We ran RPBE on a two-dimensional crystal of Mo1 S2 (remark: without LO-TO splitting) and found that its highest Γ-point phonon frequency is 449 1/cm.